Simulation summary

Zr2PtZn (Amm2) by r²SCAN => interband contribution to ε2 at 3 eV 13, interband contribution to ε2 at 5 eV 8.9